First-principles data

formula & space group & case & method & remark & result \\
\hline
hydroxylated monoclinic HfO2(-111), with 2.3 terminal OH and 2.3 bridging OH per nm² & - & C atom (bonded to 2 H, N and C) of intact adsorbed BuNH2, coverage 0.76 per nm² & r2SCAN ΔSCF on r2SCAN+rVV10 geometries & its lab check passed, but had no case like this & C 1s XPS binding energy referred to the vacuum level of the surface before adsorption and calibrated to a single measured peak 291.04 eV \\
Ta2N & P-3m1 & randomly placed W atoms on Ta sites, 3.0 per 100 lattice sites, or 5% of the Ta sites, atoms at rest, averaged over directions & r2SCAN + Kubo-Greenwood on PBEsol geometries & not checked against measurements; the extrapolation to zero broadening is over 20% unsure & ρ$_{0}$ 8.8 uOhm cm; ratio of residual resistivity ρ$_{0}$ to defect content 2.9 μΩ cm per % of sites \\
an isolated pair of neutral Rh and Pt atoms & - & lowest electronic state found, relative to the separate atoms & scalar-relativistic r2SCAN & not checked against measurements & interatomic potential at 0.9 Å 419.6 eV; interatomic potential at 1 Å 253.1 eV \\
fluorosilicate glass (SiOF) with 7% F (modelled as Si36F8O68) & - & one Kr atom, at one cell's lowest site, centred 3.07 Å from the nearest atom of the undisturbed glass, closest contact Kr to F 3.13 Å & r2SCAN+rVV10 & not checked against measurements; the glass is a bond-switching model & insertion energy (from the gas phase, negative when bound) -0.32 eV; zero-point energy correction to the solution energy 0.01 eV \\
bare W(110) & - & surface W atom (bonded to 2 H and 10 W; level with the adsorbate-free surface's top heavy atom) beside reacted H2 (split into 2 × H (on W)), coverage 0.88 per nm² & RPBE ΔSCF on r2SCAN+rVV10 geometries & its lab check passed, but had no case like this; other products may be lower & Fermi-referenced W 4f7/2 XPS binding energy calibrated to a single measured peak 31.25 eV; binding energy offset of the tungsten 4f7/2 photoemission peak from the substrate's own peak -0.14 eV \\
gas-phase dissociative electron attachment e⁻ + GeMeF2 → GeMeF⁻ + F & - & - & ωB97M-V//ωB97X-D3(BJ) & not checked against measurements & thermodynamic threshold (T = 0 K) 3.21 eV \\
surface reaction cyclo[C(CH$_{3}$)CH$_{2}$CH$_{2}$CH$_{2}$CH](ads) → cyclo[C(CH$_{3}$)CH$_{2}$CH$_{2}$CHCH](ads) + H(ads) on ScSi(010) with Sc/Si termination (cell with c < a < b) & - & - & rev-vdW-DF2 & not checked against measurements; the program warned about an electronic state & reaction energy at infinite separation of the adsorbed species -0.21 eV \\
α-quartz SiO$_{2}$ & P3$_{2}$21 & C-for-Si substitution (C$_\text{Si}$), charge +1, C1 symmetry, local vibrational mode: the 2nd highest of 2 & r2SCAN & - & proportion of the vibrational mode's kinetic energy localised on the carbon of the defect 0.66; squared amplitude of the normalised mass-weighted eigenvector on one O atom at a distance of 1.29 Å from the defect C 0.14; squared amplitude of the normalised mass-weighted eigenvector on one O atom at a distance of 1.28 Å from the defect C 0.12; squared amplitude of the normalised mass-weighted eigenvector on one O atom at a distance of 1.27 Å from the defect C 0.04; vibration angle of the defect's C atom with respect to the c-axis 66 ° \\
amorphous Ga-Zn oxide (Ga:Zn = 5:1) & - & O atom (neighbours Ga at 1.83 Å (which has 3 O), Zn at 1.91 Å (5 O), Zn at 1.97 Å (4 O); 3.34 Å from the defect) at an O vacancy (charge +1; the missing O was bonded to 3 Ga; nearest metals Ga at 1.8 Å, Ga at 1.9 Å, Ga at 2.5 Å, Zn at 3.1 Å and Ga at 3.4 Å) & HSE06 on r2SCAN geometries & a learned potential made the glass; this form is never the stable one in HSE06 & N$_{s}$↑ − N$_{s}$↓ in the atom's PAW sphere 0.005 electrons; on-site p spin magnetisation within the PAW radius 0.054 electrons \\
S segregated at the Σ5 (210)[001] symmetric tilt grain boundary in fcc Rh & - & area per solute atom of 0.81 nm² & PBEsol & only its sign in r2SCAN was checked against measurements & Rice-Wang embrittlement energy per solute atom, signed negative for embrittlers and positive for cohesion enhancers, solute at its lowest-energy site on either fracture surface -1.99 eV \\
InGaZnO$_{4}$ (amorphous) & - & O atom (bonded to 1 In, 1 Ga and 2 Zn; 3.15 Å from the defect) at an O vacancy holding two H (charge +2; as one H on metal and a hydroxyl; the missing O was bonded to 1 Ga and 3 Zn; nearest metals Zn at 1.8 Å, Zn at 1.9 Å, Zn at 2.7 Å, Ga at 3.1 Å and In at 3.4 Å) & r2SCAN & such values missed their lab check; a learned potential made the glass; the sign means little, as η is near 1 & C_Q(¹⁷O) 1.97 MHz; EFG asymmetry parameter η 0.96 \\
C40 TaSi$_{2}$ & P6$_{2}$22 & grain-boundary-free, perfectly rough surfaces (p = 0), orientationally averaged & r2SCAN + SOC + a Boltzmann size-effect model & not checked against measurements; its bulk resistivity comes from a calculation that missed its lab check & film resistivity ρ at t = 5 nm, T = 295 K 55.6 uOhm cm; film resistivity ρ at t = 10 nm, T = 295 K 44.6 uOhm cm; film resistivity ρ at t = 20 nm, T = 295 K 38.8 uOhm cm; film resistivity ρ at t = 50 nm, T = 295 K 35.4 uOhm cm \\
otherwise H-passivated Si(001)-(2×1) surface & - & band of the Ge-H stretch of GeH2 bonded to two Si (the lower in wavenumber of 2 such; one mode per cell) at the reacting site before the step Cl* + H* → HCl(g) (with one atom from each of two neighbouring top atoms that aren't dimerised (GeH-Cl and GeH-H); each site atom also has an outer H), supercell cross-section 2.4 nm² & rev-vdW-DF2 & not checked against measurements & IR band intensity per simulation cell (electric field along the surface normal) 3.4 km/mol \\
non-crystalline In–Ga–Zn oxide with [In]:[Ga]:[Zn] = 4:1:1 & - & In atom (with a share of the trapped electrons; neighbours O at 2.15, 2.16, 2.30, 2.37 and 2.48 Å; nearest metal In at 2.82 Å; 2.36 Å from the defect) at interstitial H (charge -1; as a hydroxyl; nearest metals In at 2.4 Å, Zn at 2.5 Å, In at 2.5 Å, In at 2.8 Å and In at 2.9 Å) & LAK ΔSCF on r2SCAN geometries & not checked against measurements; a learned potential made the glass; metals trap two of the electrons, and in HSE06 such forms are almost never as stable as charge +1; includes a lasting rearrangement of the glass; without the cell's charged background, about 0.2 eV higher per unit of positive charge & In 3d core-level binding energy shift relative to the In average in the defect-free film -0.23 eV \\
Ti at the Σ9 symmetric tilt GB in bcc Mo with boundary plane (114) and tilt axis [1$\bar{1}$0] & - & substitutional solute on the Mo site, 1.19 atoms nm⁻² & LAK + Landauer transport & the same calculation in r2SCAN missed its lab check on pure metals' clean boundaries; may not be converged & excess specific resistance relative to the clean boundary -0.021 fΩ m²; resistance-area product 0.938 fΩ m²; average probability of electron reflection 52.6 %; Landauer conductance per unit area 0.5610 ×10¹⁵ S/m² \\
monoclinic ZrO$_{2}$ & P2$_{1}$/c & Si-for-Zr substitution (Si$_\text{Zr}$), charge +1, spin 1/2, about C1 symmetry, nucleus: O with 1 Si at 1.62 Å and 2 Zr at 2.17 to 2.19 Å, 2.73 Å from the atom with the most spin & DD-PBE0 on HSE06 geometries & - & ¹⁷O Fermi contact term -5.56 MHz; ¹⁷O dipolar hyperfine coupling T (A∥ = a$_{iso}$ + 2T) -3.12 MHz; oxygen-17 quadrupole coupling constant (QCC) -2.72 MHz; N↑ − N↓ in the atom's Voronoi cell 0.016 electrons \\
clean Ru(0001) & - & reaction [C5H5N]* + Ru(dmbd)(CO)3 → [C5H5N]Ru(dmbd)(CO)2* + CO (Ru(dmbd)(CO)3 = tricarbonyl(2,3-dimethylbutadiene)ruthenium) at a full inhibitor layer of pyridine (bound by pyridine → pyridine*; 2.5 per nm²), simulation cell cross-section 1.57 nm² & optB88-vdW//r2SCAN+rVV10 & not checked against measurements & energy change of reaction from isolated reactants to adsorbed products 0.52 eV; net reaction energy with reactants and products at infinite separation 0.80 eV \\
Hf$_{0.5}$Zr$_{0.5}$O$_{2}$ in the tetragonal P42/nmc structure with Al replacing 12.5% of the cations and F replacing 6.25% of the anions & - & stress-free, Hf$_{14}$Zr$_{14}$Al$_{4}$O$_{60}$F$_{4}$ SQS supercell, one configuration & r2SCAN+rVV10 & the tetragonal cell is distorted, and is tetragonal only on average & effective coordination of Al atoms 5.0; mean bond length around Al 1.864 Å; effective coordination of Hf atoms 6.3; mean bond length around Hf 2.116 Å; effective coordination of Zr atoms 6.4; mean bond length around Zr 2.135 Å \\
Hf$_{0.5}$Zr$_{0.5}$O$_{2}$:Gd,Ga (P21/c monoclinic), Gd on 6.25% and Ga on 6.25% of cation sites, compensating vacancies on 3.12% of O sites & - & stress-free, Hf$_{14}$Zr$_{14}$Gd$_{2}$Ga$_{2}$O$_{62}$ SQS supercell, one configuration & HSE06 on r2SCAN+rVV10 geometries & not checked against measurements; 4f levels left out & theoretical band-gap energy (counting any defect levels) 5.52 eV \\
gaseous HfCl4 & - & 10 Pa in 100 Pa of N2 & unimolecular rate theory on ωB97M(2)//PBE0-D3(BJ) & the same calculation in ωB97M-V missed its lab check on main-group rates & lg(k$_{upper}$ / s⁻¹) at 100 °C, one-step unimolecular decomposition, sum over channels -52.9; lg(k$_{upper}$ / s⁻¹) at 200 °C, one-step unimolecular decomposition, sum over channels -38.2; lg(k$_{upper}$ / s⁻¹) at 300 °C, one-step unimolecular decomposition, sum over channels -28.6; lg(k$_{upper}$ / s⁻¹) at 400 °C, one-step unimolecular decomposition, sum over channels -22.1 \\
beta-Ga2O3 & C2/m & Na on Ga's site, octahedral Ga site, charge -2 & r2SCAN & - & off-centre shift of sodium relative to the lattice site 0.04 Å \\
gaseous MgH(NH2) & - & name: amidohydridomagnesium & ωB97M-V//ωB97X-D3(BJ) & not checked against measurements & vertical ionization potential 8.88 eV; adiabatic ionisation energy 8.58 eV \\
dissociation of PH$_{2}$* into PH* and H* on Si-terminated hexagonal MoSi$_{2}$(10$\bar{1}$1) & - & - & RPBE//rev-vdW-DF2 & the surface itself rearranges; the saddle is mainly another motion than the bond's breaking & reaction barrier measured from the adsorbed reactant 0.73 eV \\
amorphous Ga-Zn oxide (Ga:Zn = 1:5) & - & Zn atom (bonded to 4 O; 2.54 Å from the defect) at interstitial H (charge -1; as a hydroxyl; nearest metals Zn at 2.2 Å, Ga at 2.3 Å, Zn at 2.5 Å, Zn at 2.6 Å and Zn at 2.7 Å) & r2SCAN & not checked against measurements; a learned potential made the glass; metals trap two of the electrons, and in HSE06 such forms are almost never as stable as charge +1; includes a lasting rearrangement of the glass; without the cell's charged background, about 0.2 eV higher per unit of positive charge; with the core hole its sign may differ & Zn 1s binding energy shift in the initial-state approximation, relative to the Zn mean in the pristine film 0.13 eV; initial-state Zn 1s core-level binding energy shift relative to the same atom in the defect-free structure -0.67 eV \\
gaseous SiMe3(OAc) & - & name: (acetato)trimethylsilane & B2GP-PLYP-D3(BJ)//ωB97X-D3(BJ) & not checked against measurements; the ion is at best metastable & adiabatic electron affinity (AEA) -1.01 eV; anion VDE 1.18 eV \\
the gas-phase reaction Sb(CF3)Cl2 → SbCl2 + CF3 & - & - & ωB97M(2)//PBE0-D3(BJ) & - & BDE_298 223.8 kJ mol⁻¹ \\
gas-phase dissociative electron attachment e⁻ + Ir(CO)(NH3) → Ir(NH3)⁻ (as loosely held pieces) + CO & - & - & PBE0-D3(BJ)//ωB97X-D3(BJ) & not checked against measurements & thermodynamic threshold (T = 0 K) 2.88 eV \\
amorphous Si3N4 with 4.3 NH2 and 4.3 NH per nm² & - & reaction [CHO2]* + HfCl4 → Cl* + [CHO2]HfCl3 at a full inhibitor layer of HCOOH (bound by HCOOH + NH2* → CHO2* + NH3; 4.3 per nm²), less one molecule per cell,, 1.16 nm² cell & rev-vdW-DF2//r2SCAN+rVV10 & not checked against measurements; its edge-sharing tetrahedra may be unusually reactive; one patch of a glass that a learned potential made; the slab has a lower form & energy change of reaction from isolated reactants to adsorbed products -0.63 eV; net reaction energy with reactants and products at infinite separation 0.29 eV \\
gas-phase dissociation Me2S → SMe + CH3 & - & parent molecule: dimethyl sulfide & r2SCAN-D4//ωB97X-D3(BJ) & not checked against measurements & ΔE$_{diss}$(0 K) 2.85 eV \\
O vacancy near the SiO$_{2}$/4H-SiC(1$\bar{1}$00) interface & - & d = 2.6 Å from interface 2 into a-SiO$_{2}$, local coordination 2 × Si & HISS & one site in one model; the same calculation in HSE06 missed its lab check & U_eff (q = +1) -0.74 eV \\
gas-phase reaction In(NMe2) → In + NMe2 & - & - & a collision-limit estimate on r2SCAN-D4//PBE0-D3(BJ) & not checked against measurements; spin-orbit coupling is treated only roughly & upper-limit estimate of log10(k$_{∞}$ / s⁻¹) at T = 200 °C -8.6; upper-limit estimate of log10(k$_{∞}$ / s⁻¹) at T = 300 °C -4.3; upper-limit estimate of log10(k$_{∞}$ / s⁻¹) at T = 400 °C -1.2 \\
gaseous SiFBr2 & - & name: dibromofluorosilyl radical & ωB97X-D3(BJ) & - & stockholder (Hirshfeld) charge on Si 0.33 e; stockholder (Hirshfeld) charge on F -0.19 e; charge on each bromine atom by Hirshfeld partitioning -0.07 e; spin population (Hirshfeld) of the silicon atom 0.66; spin population (Hirshfeld) of the fluorine atom 0.06; Hirshfeld spin density on each bromine atom 0.14 \\